amorphous HfO$_{2}$ with 6.7×10¹⁴ OH/cm², reaction O-H* + Hf(NEtMe)4 → O-Hf(NEtMe)3* + HNEtMe (Hf(NEtMe)4 = tetrakis(ethylmethylamido)hafnium) at a full inhibitor layer of (dimethylamino)trimethylsilane (bound by SiMe3(NMe2) + H* → SiC3H9* + C2H7N; 2.5 per nm²), lateral cell area 1.19 nm², under 10 Pa of gas by transition-state theory on rev-vdW-DF2//r²SCAN+rVV10 (remark: not checked against measurements; a surface atom is drawn up, over an unknown barrier; one patch of a glass that a learned potential made; other bonds change too; with estimated vibrations) → activation energy from the local Arrhenius slope for gaseous product desorption at 250 °C 0.81 eV, decadic logarithm of the rate constant for release of the gaseous product from the surface in s⁻¹ at 250 °C 8.7
methyl-terminated amorphous SiO$_{2}$ with residual OH (2.8 Si-CH$_{3}$ and 1.4 OH per nm²), a model of SiOCH, reaction O-H* + Ru(EtCp)(NC4H4) → O-Ru(EtCp)* + pyrrole (Ru(EtCp)(NC4H4) = (ethylcyclopentadienyl)(pyrrolyl)ruthenium) at a full inhibitor layer of (dimethylamino)trimethylsilane (bound by SiMe3(NMe2) + H* → SiC3H9* + C2H7N; 0.7 per nm²), lateral cell area 1.45 nm², under 10 Pa of gas by transition-state theory on optB88-vdW//r²SCAN+rVV10 (remark: not checked against measurements; one patch of a glass that a learned potential made; the slab may have a lower form; with estimated vibrations) → activation energy from the local Arrhenius slope for gaseous product desorption at 250 °C 1.02 eV, decadic logarithm of the rate constant for release of the gaseous product from the surface in s⁻¹ at 250 °C 7.6